Simulation summary

At the PET-MAD-S 1.6 (machine-learned potential) level, Hf2Ni3Si4 (Cmce) (+1% biaxial strain in the (001) plane) shows a mean atomic volume of 13.4 Å³/atom.
At the PBE+U level, Ba4AuVO6 (Cmcm) shows a mean atomic volume of 19.7 Å³/atom.
At the GFN1-xTB (tight binding) level, NbMo2TaS8 (P-6m2) (at 4 GPa) shows a mean atomic volume of 16.2 Å³/atom.
According to PBEsol, Mg2Al5 (I4/mmm) has a mean atomic volume of 17.7 Å³/atom.